| Crystal | Space group | Case | Theory | Remark | Formation energy [eV/atom] | experiment |
|---|---|---|---|---|---|---|
| Sc₂Ti₂BiSb | I4mm, no. 107 | - | SevenNet-0 (machine-learned potential) | - | -0.62 | - |
| IrGa₂Al₆ | P-62m, no. 189 | - | HSE06 hybrid DFT | - | -0.33 | - |
| Mn₃Ni₅ | Cmmm, no. 65 | - | SOGGA | doubtful: it includes the strain energy of another functional's geometry | 0.00 | - |
| Hg3Zn3SSe5 | P3m1 | - | MACE-MPA-0 (machine-learned potential) | - | -0.43 | - |
| Mn₃B₄ | Immm, no. 71 | - | MACE-MPA-0 (machine-learned potential) | - | -0.49 | formation enthalpy -236.4 kJ/mol (orthorhombic, 298 K) |
| Ba₂Ca₂SbBiSe | I4mm, no. 107 | - | PET-MAD-S 1.6 (machine-learned potential) | - | -1.51 | - |
| IrCoSi₄ | R-3m, no. 166 | - | SCAN | doubtful: it includes the strain energy of another functional's geometry | -0.50 | - |
| Ga₂CS | P-4m2, no. 115 | - | DFT (PBEsol) | - | -0.14 | - |
| CrFe₂Pt | I-4m2, no. 119 | - | r2SCAN meta-GGA | doubtful | -0.16 | - |
| Ca4N4ClF | C2 | - | SevenNet-l3i5 (machine-learned potential) | - | -1.39 | - |
| AlB₃Sb₄ | R3m, no. 160 | - | PET-OMat-S (machine-learned potential) | - | 0.38 | - |
| HfPdFeGa | F-43m, no. 216 | - | optB88-vdW | not the ground state; doubtful: it includes the strain energy of another functional's geometry | -0.45 | - |
| CaBiO₂Br | C2/m, no. 12 | - | r2SCAN meta-GGA | - | -2.01 | - |
| NiAuPd₃Ga | P-6m2, no. 187 | - | DFT (PBEsol) | - | -0.19 | - |
| LaNiSn | P-62m, no. 189 | - | TPSS | doubtful: it includes the strain energy of another functional's geometry | -0.65 | - |
| Pb3HfTi2O9 | Pm | - | DFT (PBEsol) | - | -2.42 | - |
| Ru₃Pd₃Al₅Sn | Cmm2, no. 35 | - | r2SCAN meta-GGA | - | -0.76 | - |
| TaPd₂Cu | I4/mmm, no. 139 | - | DFT-LDA | doubtful: it includes the strain energy of another functional's geometry | -0.35 | - |
| In₃P₂As | Immm, no. 71 | - | DFT (PBEsol) | - | -0.03 | - |
| In3PBi2 | P4/mmm | - | r2SCAN meta-GGA | - | 0.16 | - |
| Mn₅Ni | P-62m, no. 189 | - | DFT-LDA | doubtful: it includes the strain energy of another functional's geometry | -0.05 | - |
| Ag₂InSbSe₄ | Cccm, no. 66 | - | SevenNet-0 (machine-learned potential) | - | -0.26 | - |
| SrAg2SiS3Se | P1 | - | MACE-MPA-0+D3(BJ) (machine-learned potential) | - | -0.91 | - |
| SrPtSb | P6₃/mmc, no. 194 | - | DFT (PBEsol) | - | -0.92 | - |
| Ba2TcS4 | I4/mmm | - | SevenNet-l3i5 (machine-learned potential) | - | -1.33 | - |
| MgSn2ZnO4 | Pmm2 | - | DFT-LDA | doubtful: it includes the strain energy of another functional's geometry | -1.68 | - |
| CsScMnBr₆ | P312, no. 149 | - | DFT (PBEsol) | - | -1.57 | - |
| ZrRuFeAl | F-43m, no. 216 | - | MACE-MPA-0 (machine-learned potential) | - | -0.45 | - |
| OsP₄ | C222₁, no. 20 | - | BLYP | - | -0.27 | - |
| TaMoO₅ | P4/nmm, no. 129 | - | AM05 | - | -2.41 | - |
| K4AuI2Cl | P-1 | - | WC | doubtful: it includes the strain energy of another functional's geometry | -1.38 | - |
| W₂MoSiC₄ | P3m1, no. 156 | P3m1 site ordering, fraction of unlike pairs = 30% | r2SCAN meta-GGA | - | 0.33 | - |